Computed values

We ran DFT (PBEsol) on the Ni2PdFe2 (1 0 0) surface (space group P4/mbm, no. 127) (film 10.1 angstroms in thickness) and found that its computed electronic band gap is 0.00 eV.
When GdBaO3 (space group R-3c, no. 167) is calculated with HSE06 hybrid DFT, the computed electronic band gap is 0.00 eV.